{"formula": "BaCuScTe3(011) slab", "sg": "#63", "case": "top layer Cu, then 2 Te, from the bulk band edges", "xc": "HSE06", "IP [eV]": 5.1}
{"formula": "Sr9Cu2Zn4O14(20-1) slab", "sg": "#12", "case": "top layer O, then O and Sr, from the bulk band edges", "xc": "r²SCAN", "IP [eV]": 4.7}
{"formula": "BiMg2VO6(110) slab", "sg": "#63", "case": "top layer MgO, then 2 O, from the bulk band edges", "xc": "HSE06", "IP [eV]": 7.2}
{"formula": "Ba2YWO6", "sg": "C2/m", "case": "(010) surface, ending in O over 2 Ba, from the bulk band edges", "xc": "r²SCAN+U", "IP [eV]": 1.9}
{"formula": "Ca3Al2TiO8(001) slab", "sg": "#4", "case": "top layer Ca2O2, then 2 O, from the bulk band edges", "xc": "HSE06", "IP [eV]": 5.4}
{"formula": "C2H6KN4O4P(010) slab", "sg": "#43", "case": "top layer H (out of NH), then NH (out of NH2), CO, O, H (out of NH2), NH, KP, N (out of NH) and NH2, from the bulk band edges", "xc": "HSE06", "IP [eV]": 6.7}
{"formula": "Ba2MgH6(10-10) slab", "sg": "#164", "case": "top layer BaH, then 2 H, from the bulk band edges", "xc": "HSE06", "IP [eV]": 3.6}
{"formula": "BaLa2NiO5(010) slab", "sg": "#71", "case": "top layer 2 O, then BaLa2NiO, from the bulk band edges", "xc": "HSE06", "IP [eV]": 5.8}